{"formula": "TaP", "sg": "I41md", "case": "-3.6% uniaxial strain along [001]", "xc": "HISS+SOC", "strain energy [meV per atom]": 16.15, "uniaxial stress (tension positive) [GPa]": -9.433}
{"formula": "Cu2CdSiS2Te2", "sg": "C2", "case": "+1% uniaxial strain along [001]", "xc": "AM05+U", "strain energy [meV per atom]": 0.327, "uniaxial stress (tension positive) [GPa]": 0.470}
{"formula": "SrMoF6", "sg": "I4/m", "case": "-1% axial strain in the [110] direction", "xc": "MACE-MPA-0 (machine-learned potential)", "remark": "doubtful", "strain energy [meV per atom]": 0.835, "uniaxial stress (tension positive) [GPa]": -1.151}
{"formula": "SiSn", "sg": "Pmma", "case": "+1.2% biaxial strain in the (001) plane", "xc": "OFR2", "strain energy [meV per atom]": 2.782, "average in-plane stress (tensile positive) [GPa]": 1.193}
{"formula": "ordered ZnSe0.8Te0.2", "sg": "I-4m2", "case": "(100) plane strained biaxially by -2%", "xc": "DFT-PBEsol", "strain energy [meV per atom]": 6.792, "average in-plane stress (tensile positive) [GPa]": -2.342}
{"formula": "GaAl2As2Sb", "sg": "I-4m2", "case": "+2.25% uniaxial strain along [100], other dimensions held", "xc": "PET-OMat-S (machine-learned potential)", "strain energy [meV per atom]": 4.301, "uniaxial stress (tension positive) [GPa]": 2.331}
{"formula": "MgGeP2O8", "sg": "C2/m", "case": "-1% uniaxial strain along [001]", "xc": "SevenNet-0+D3(BJ) (machine-learned potential)", "strain energy [meV per atom]": 0.376, "uniaxial stress (tension positive) [GPa]": -1.153}
{"formula": "K3F2Br", "sg": "Immm", "case": "+4.5% [100] uniaxial strain, lateral dimensions fixed", "xc": "DFT-PBEsol", "strain energy [meV per atom]": 4.201, "uniaxial stress (tension positive) [GPa]": 1.148}
{"formula": "tetragonal palladium oxide", "sg": "P42/mmc", "case": "+3% axial strain in the [001] direction", "xc": "MACE-MPA-0 (machine-learned potential)", "strain energy [meV per atom]": 3.960, "uniaxial stress (tension positive) [GPa]": 3.309}
{"formula": "RbK2InCl4", "sg": "P2/m", "case": "(001) plane strained biaxially by -0.75%", "xc": "DFT-PBEsol", "strain energy [meV per atom]": 0.247, "average in-plane stress (tensile positive) [GPa]": -0.168}
{"formula": "AgCu8", "sg": "I4/mmm", "case": "under biaxial strain of +2.4% in the (001) plane, other dimensions fixed", "xc": "EAM (force field)", "strain energy [meV per atom]": 13.24, "average in-plane stress (tensile positive) [GPa]": 6.697}
{"formula": "Al2BP2As", "sg": "I-4m2", "case": "(001) plane strained biaxially by -0.8%", "xc": "DFT (LDA)", "strain energy [meV per atom]": 1.294, "average in-plane stress (tensile positive) [GPa]": -1.388}
{"formula": "TiNbMoAl", "sg": "P4mm", "case": "shear strain of +5.4% between the [001] and [110] directions", "xc": "SevenNet-0 (machine-learned potential)", "strain energy [meV per atom]": 6.681, "τ_shear [GPa]": 2.453}
{"formula": "ordered Mg0.8Hg0.2S0.4Se0.6", "sg": "R3m", "case": "shear strain of +1.2% between the [11-20] and [0001] directions", "xc": "DFT (r2SCAN)", "strain energy [meV per atom]": 0.175, "τ_shear [GPa]": 0.185}
{"formula": "coesite (silica)", "case": "(100) plane strained biaxially by +2.4%", "xc": "DFT-PBEsol", "strain energy [meV per atom]": 7.853, "average in-plane stress (tensile positive) [GPa]": 4.464}
{"formula": "TiGeO4", "sg": "I-4m2", "case": "(110) plane strained biaxially by -2.4%", "xc": "DFT-PBEsol", "strain energy [meV per atom]": 10.28, "average in-plane stress (tensile positive) [GPa]": -6.297}
{"formula": "TeSe2", "sg": "R-3m", "case": "(0001) plane strained biaxially by +1%", "xc": "r²SCAN+D3(BJ)", "strain energy [meV per atom]": 1.558, "average in-plane stress (tensile positive) [GPa]": 0.901}
{"formula": "ordered PbZr0.5Ti0.5O3", "sg": "Cm", "case": "under biaxial strain of -4.5% in the (010) plane, other dimensions fixed", "xc": "MACE-MPA-0 (machine-learned potential)", "strain energy [meV per atom]": 51.16, "average in-plane stress (tensile positive) [GPa]": -14.26}
{"formula": "ordered Ge2.5Si0.5N4", "sg": "F-43m", "case": "under biaxial strain of +1.5% in the (111) plane, other dimensions fixed", "xc": "DFT-PBEsol", "strain energy [meV per atom]": 8.495, "average in-plane stress (tensile positive) [GPa]": 9.050}
{"formula": "ordered MgSnP1.5As0.5", "sg": "C2", "case": "(001) plane strained biaxially by +2.25%", "xc": "DFT-PBEsol", "strain energy [meV per atom]": 6.973, "average in-plane stress (tensile positive) [GPa]": 1.926}
{"formula": "Cs2Pd2PtSe4", "sg": "Fmmm", "case": "(010) plane strained biaxially by +1.5%", "xc": "MACE-MPA-0 (machine-learned potential)", "strain energy [meV per atom]": 0.985, "average in-plane stress (tensile positive) [GPa]": 0.338}
{"formula": "anatase TiO2", "sg": "I41/amd", "case": "+1.6% uniaxial strain along [001]", "xc": "DFT-PBEsol", "strain energy [meV per atom]": 0.939, "uniaxial stress (tension positive) [GPa]": 1.661}
{"formula": "ordered Mg0.25Zn0.75O", "sg": "P-43m", "case": "-4.5% axial strain in the [001] direction", "xc": "DFT-PBEsol", "strain energy [meV per atom]": 3.877, "uniaxial stress (tension positive) [GPa]": -1.951}
{"formula": "Ruddlesden–Popper Sr3Ti2O7", "sg": "I4/mmm", "case": "(001) plane strained biaxially by -0.8%", "xc": "MACE-MPA-0 (machine-learned potential)", "strain energy [meV per atom]": 1.454, "average in-plane stress (tensile positive) [GPa]": -2.237}
{"formula": "K2Tl3InBr6", "sg": "C2", "case": "(001) plane strained biaxially by +0.5%", "xc": "DFT (r2SCAN)", "strain energy [meV per atom]": 0.089, "average in-plane stress (tensile positive) [GPa]": 0.078}
{"formula": "LiHgBr3", "sg": "C2/m", "case": "(001) plane strained biaxially by -1%", "xc": "r²SCAN+D3(BJ)", "strain energy [meV per atom]": 0.492, "average in-plane stress (tensile positive) [GPa]": -0.269}
{"formula": "InGaB2N4", "sg": "I-42m", "case": "+1.6% uniaxial strain along [001], other dimensions held", "xc": "DFT (r2SCAN)", "strain energy [meV per atom]": 3.141, "uniaxial stress (tension positive) [GPa]": 7.242}
{"formula": "cubic boron arsenide", "sg": "F-43m", "case": "+3% axial strain in the [001] direction", "xc": "DFT (LDA)", "strain energy [meV per atom]": 9.413, "uniaxial stress (tension positive) [GPa]": 7.792}
{"formula": "CuAgB2S4", "sg": "I-4", "case": "(100) plane strained biaxially by -1.2%", "xc": "PBEsol+U", "strain energy [meV per atom]": 2.012, "average in-plane stress (tensile positive) [GPa]": -1.763}
{"formula": "As2Se3 (arsenic triselenide)", "sg": "C2/m", "case": "-3% axial strain in the [100] direction", "xc": "r²SCAN+D3(BJ)", "strain energy [meV per atom]": 3.050, "uniaxial stress (tension positive) [GPa]": -1.415}
{"formula": "CsWBr6", "sg": "R-3m", "case": "+1.5% biaxial strain in the (0001) plane", "xc": "SevenNet-l3i5 (machine-learned potential)", "strain energy [meV per atom]": 0.413, "average in-plane stress (tensile positive) [GPa]": 0.107}
{"formula": "Cd2HgSeTe2", "sg": "Cm", "case": "shear strain of +2.25% between the [001] and [010] directions", "xc": "DFT (r2SCAN)", "strain energy [meV per atom]": 1.073, "τ_shear [GPa]": 0.461}